r2SCAN gives OsSbO4 (space group P21/m) a magnetization M of 0.0 μB per atom.
r2SCAN gives YMgFeCoGe₂ (space group P4̄m2) a magnetization M of 0.0 μB per atom.